Simulation summary

LuNiGa$_{4}$ [Cmcm], r2SCAN-optimized geometry with lattice parameters a < c < b | r2SCAN + Boltzmann transport with a constant relaxation time (remark: this method missed its lab check on Hall coefficients for a constant mean free path; so anisotropic that a polycrystal's value can lie far from the mean) | ordinary Hall effect (OHE) coefficient in a weak a-axis magnetic field at 295 K (negative for electrons): 1.50 ×10⁻¹⁰ m³/C | ordinary R$_{H}$ (B ∥ b, B → 0, 295 K): 2.00 ×10⁻¹⁰ m³/C | R$_{H}$ (ordinary, B → 0, B ∥ c, T = 295 K, negative if electron-like): 0.913 ×10⁻¹⁰ m³/C | direction-averaged ordinary low-field Hall coefficient R$_{H}$ at 295 K (negative for electrons): 1.47 ×10⁻¹⁰ m³/C
HfSn [P2$_{1}$3], r2SCAN-relaxed structure | r2SCAN + spin-orbit coupling + Boltzmann transport with a constant relaxation time (remark: the same calculation in r2SCAN missed its lab check on Hall coefficients for a constant mean free path; the lattice has imaginary phonons at 295 K in one or more functionals) | ordinary Hall coefficient R$_{0}$ in the weak-field limit at 295 K (negative for electron-like carriers): 1.45 ×10⁻¹⁰ m³/C
L12 LuPt$_{3}$, r2SCAN-relaxed structure | PBEsol + Boltzmann transport with a constant relaxation time (remark: the same calculation in r2SCAN missed its lab check on Hall coefficients for a constant mean free path) | ordinary Hall coefficient R$_{0}$ in the weak-field limit at 295 K (negative for electron-like carriers): 2.55 ×10⁻¹⁰ m³/C
Zr$_{3}$Al$_{2}$ [P4$_{2}$/mnm], r2SCAN-relaxed structure | r2SCAN + Boltzmann transport with a constant mean free path (remark: this method missed its lab check; so anisotropic that a polycrystal's value can lie far from the mean) | ordinary Hall effect (OHE) coefficient in a weak a-axis magnetic field at 295 K (negative for electrons): 1.29 ×10⁻¹⁰ m³/C | R$_{H}$ (ordinary, B → 0, B ∥ c, T = 295 K, negative if electron-like): 3.93 ×10⁻¹⁰ m³/C | direction-averaged ordinary low-field Hall coefficient R$_{H}$ at 295 K (negative for electrons): 2.17 ×10⁻¹⁰ m³/C
Re$_{3}$As$_{7}$ [Im-3m], r2SCAN-relaxed structure | HSE06 + Boltzmann transport with a constant relaxation time (remark: the same calculation in r2SCAN missed its lab check on Hall coefficients for a constant mean free path; the mean Hall coefficient's sign depends on the scattering that is assumed) | ordinary Hall coefficient R$_{0}$ in the weak-field limit at 295 K (negative for electron-like carriers): 96.1 ×10⁻¹⁰ m³/C
Lu8Te [P-62m], r2SCAN structure | LAK + Boltzmann transport with a constant relaxation time (remark: the same calculation in r2SCAN missed its lab check on Hall coefficients for a constant mean free path; a component's sign depends on the scattering that is assumed; so anisotropic that a polycrystal's value can lie far from the mean) | ordinary Hall effect (OHE) coefficient in a weak a-axis magnetic field at 295 K (negative for electrons): -3.77 ×10⁻¹⁰ m³/C | R$_{H}$ (ordinary, B → 0, B ∥ c, T = 295 K, negative if electron-like): -43.1 ×10⁻¹⁰ m³/C | direction-averaged ordinary low-field Hall coefficient R$_{H}$ at 295 K (negative for electrons): -16.9 ×10⁻¹⁰ m³/C
Ni$_{2}$Ta$_{9}$S$_{6}$ [P-62m], r2SCAN-relaxed structure | r2SCAN + spin-orbit coupling + Boltzmann transport with a constant mean free path (remark: the same calculation in r2SCAN missed its lab check; so anisotropic that a polycrystal's value can lie far from the mean) | ordinary Hall effect (OHE) coefficient in a weak a-axis magnetic field at 295 K (negative for electrons): -4.03 ×10⁻¹⁰ m³/C | R$_{H}$ (ordinary, B → 0, B ∥ c, T = 295 K, negative if electron-like): -71.3 ×10⁻¹⁰ m³/C | direction-averaged ordinary low-field Hall coefficient R$_{H}$ at 295 K (negative for electrons): -26.4 ×10⁻¹⁰ m³/C
cesium-I, r2SCAN-relaxed structure | r2SCAN + spin-orbit coupling + Boltzmann transport with a constant relaxation time (remark: the same calculation in r2SCAN missed its lab check on Hall coefficients for a constant mean free path) | ordinary Hall coefficient R$_{0}$ in the weak-field limit at 295 K (negative for electron-like carriers): -7.42 ×10⁻¹⁰ m³/C
ditantalum nitride (Ta$_{2}$N) [P-3m1] | PBEsol + Boltzmann transport with electron-phonon scattering (remark: the same calculation in r2SCAN missed its lab check on Hall coefficients for a constant mean free path) | ordinary Hall effect (OHE) coefficient in a weak a-axis magnetic field at 295 K (negative for electrons): -0.995 ×10⁻¹⁰ m³/C | R$_{H}$ (ordinary, B → 0, B ∥ c, T = 295 K, negative if electron-like): -0.430 ×10⁻¹⁰ m³/C | direction-averaged ordinary low-field Hall coefficient R$_{H}$ at 295 K (negative for electrons): -0.807 ×10⁻¹⁰ m³/C | phonon-limited μ$_{H}$ at 295 K (from directional averages): 5.7 cm²/Vs
LuAuSi [P-6m2], r2SCAN structure | LAK + Boltzmann transport with a constant relaxation time (remark: the same calculation in r2SCAN missed its lab check on Hall coefficients for a constant mean free path; the mean Hall coefficient's sign depends on the scattering that is assumed) | ordinary Hall effect (OHE) coefficient in a weak a-axis magnetic field at 295 K (negative for electrons): 33.4 ×10⁻¹⁰ m³/C | R$_{H}$ (ordinary, B → 0, B ∥ c, T = 295 K, negative if electron-like): 94.5 ×10⁻¹⁰ m³/C | direction-averaged ordinary low-field Hall coefficient R$_{H}$ at 295 K (negative for electrons): 53.8 ×10⁻¹⁰ m³/C
La3V2N6 [I4/mmm], r2SCAN structure | HSE06 + Boltzmann transport with a constant relaxation time (remark: the same calculation in r2SCAN missed its lab check on Hall coefficients for a constant mean free path; so anisotropic that a polycrystal's value can lie far from the mean; numerically unsure, as it hardly conducts in one direction) | ordinary Hall effect (OHE) coefficient in a weak a-axis magnetic field at 295 K (negative for electrons): -4.35 ×10⁻¹⁰ m³/C | R$_{H}$ (ordinary, B → 0, B ∥ c, T = 295 K, negative if electron-like): -9.39 ×10⁻¹⁰ m³/C | direction-averaged ordinary low-field Hall coefficient R$_{H}$ at 295 K (negative for electrons): -6.03 ×10⁻¹⁰ m³/C
Zr$_{5}$Sn$_{3}$C [P6$_{3}$/mcm], r2SCAN-relaxed structure | HSE06 + Boltzmann transport with a constant relaxation time (remark: the same calculation in r2SCAN missed its lab check on Hall coefficients for a constant mean free path; so anisotropic that a polycrystal's value can lie far from the mean) | ordinary Hall effect (OHE) coefficient in a weak a-axis magnetic field at 295 K (negative for electrons): -6.12 ×10⁻¹⁰ m³/C | R$_{H}$ (ordinary, B → 0, B ∥ c, T = 295 K, negative if electron-like): -10.0 ×10⁻¹⁰ m³/C | direction-averaged ordinary low-field Hall coefficient R$_{H}$ at 295 K (negative for electrons): -7.42 ×10⁻¹⁰ m³/C